First-principles data

crystal; symmetry; theory; remark; E_f [eV per atom]
rhombohedral KLiTlSb; R3m, rhombohedral; SCAN; doubtful: it includes the strain energy of another functional's geometry; -0.45